ThCr2Si2-type SrCo2Si2 (I4/mmm) by MACE-MPA-0 (machine-learned potential) (remark: without LO-TO splitting) -> highest Γ-point phonon frequency 326 cm^-1
W2IrAg (Pmmm, No. 47) by rev-vdW-DF2 -> heat of formation 0.23 eV per atom
wurtzite CdS (P63mc), +2% uniaxial strain along [0001] by DFT (r2SCAN) -> lowest zone-center optical phonon frequency (negative if imaginary) 43.00 cm^-1, average lattice thermal conductivity at room temperature 15.10 W m-1 K-1, basal-plane (⊥ c) lattice thermal conductivity at room temperature 14.51 W m-1 K-1, lattice contribution to the c-axis thermal conductivity at room temperature 16.29 W m-1 K-1, κl,avg (300 K, no isotope scattering) 15.86 W m-1 K-1; vs expt.: unstrained CdS (P63mc): thermal conductivity = 0.16 W/(cm K) (283 K); unstrained CdS (greenockite, P63mc): thermal conductivity = 14 W/(m K) (in the basal plane), thermal conductivity = 16 W/(m K) (along c)
LiSn2I5 (C2, No. 5) by hybrid DFT (HSE06) -> computed energy band gap 1.78 eV
TaVSn (Imma, No. 74) by DFT (r2SCAN) -> cell volume per atom 17.4 Å³ per atom
Fe2Co (I4/mmm, No. 139) by HISS -> lowest zone-center optical phonon frequency (negative if imaginary) 252.5 cm^-1
VNO2F6 (Cmmm), at 2 GPa by PET-OMat-S+D3(BJ) (machine-learned potential) -> cell volume per atom 12.2 Å³ per atom
Cs2K2Cd4AsP3 (Cm, No. 8) by DFT (r2SCAN) -> cell volume per atom 30.8 Å³ per atom
Be2CdZn2S5 (R3m, No. 160) by hybrid DFT (HSE06) -> computed Eg^dir 3.243 eV
Al2B3P5 (Imm2, No. 44) by DFT (PBEsol) -> VRH shear modulus G 83.46 GPa, isotropic Young's modulus in the Voigt–Reuss–Hill (VRH) scheme 203.1 GPa, Hill-averaged Poisson ratio 0.217, Vickers hardness (empirical model) 12.60 GPa, speed of sound (longitudinal, polycrystalline) 9.178 km/s, transverse elastic wave velocity in the polycrystal 5.519 km/s
Ca2NiAuIn4 (Amm2, No. 38) by optB88-vdW (remark: doubtful: it includes the strain energy of another functional's geometry) -> heat of formation -0.48 eV per atom
Au3Cu2Ag (C2/m, No. 12) by MS1 -> electronic density of states near the Fermi level (within about 0.4 eV) 0.264 states/eV per atom
Pt3S4O2 (R3, No. 146) by rVV10 -> cell volume per atom 16.6 Å³ per atom
Co2GaBiO6 (R3, No. 146) by DFT (r2SCAN) (remark: not the ground state) -> heat of formation -1.36 eV per atom
InS (Pnnm, No. 58) by hybrid DFT (HSE06) (remark: doubtful: the result may owe much to the strain of another method's geometry) -> computed energy band gap 2.20 eV; vs expt.: band gap = 2.07 eV (β, orthorhombic, indirect)
LiLu2NbO6 (R3, No. 146) by hybrid DFT (HSE06) -> heat of formation -3.15 eV per atom